DFT results

Q: What does RPBE-D3//r2SCAN+rVV10 give for SiH2Me2 adsorbed on α-cristobalite SiO2(101) with 4.9 single silanols per nm² (coverage 0.61 per nm², intact) (remark: the same calculation in r2SCAN+rVV10 missed its lab check)?
A: The ΔE$_{ads}$ (negative means binding) is -0.37 eV.

Task: estimate the ωB97M-V//r2SCAN+rVV10 result for the TaF$_5$/Si(100) adsorption system, bare p(2×2) substrate with buckled dimers (molecular adsorption, coverage 0.85 nm⁻²) (remark: the same calculation in r2SCAN+rVV10 missed its lab check; partly dissociated, with a bond stretched by over 18%; counts from the monomer, though the vapour can be largely dimers).
Answer: ΔE$_{ads}$ (negative means binding) -1.92 eV

Q: What does HSE06-D3//r2SCAN+rVV10 give for HfF$_4$ on the hydroxylated (0001) face of alpha-phase Al$_2$O$_3$ bearing 15.3 bridging OH nm⁻² (molecular adsorption, coverage 0.73 nm⁻²) (remark: not checked against measurements)?
A: The ΔE$_{ads}$ (negative means binding) is -2.49 eV.

Task: estimate the rev-vdW-DF2//r2SCAN+rVV10 result for bare m-HfO$_2$($\bar{1}$11) with adsorbed PH$_3$ (molecular adsorption, coverage 0.76 nm⁻²) (remark: not checked against measurements).
Answer: ΔE$_{ads}$ (negative means binding) -0.68 eV